DFT results

Compound; Space group; Method; Result
BaMg2F7; Cmmm; DFT-r2SCAN; cell volume per atom 13.0 Å^3/atom
Ca5Au6In; Immm; DFT-r2SCAN; "zz component of the In electric-field-gradient tensor in its principal axis system 2.90 ×10²¹ V/m²; EFG asymmetry parameter η at the In site 0.29; unsigned quadrupole coupling constant (QCC) of In 54.1 MHz; maximum indium nuclear quadrupole resonance (NQR) frequency 8.96 MHz"
Ba4AgGa; P4/mmm; r2SCAN+rVV10; "nearest-neighbour Ba–Ga distance 3.46 angstrom; nearest-neighbour Ba–Ag distance 3.49 angstrom"
Sr3CoTa2O9; P-3m1; r2SCAN+U; "elastic constant C11 264 GPa; elastic constant C12 108 GPa; elastic constant C13 103 GPa; elastic constant C33 283 GPa; elastic constant C44 72.2 GPa; elastic constant C14 4.1 GPa"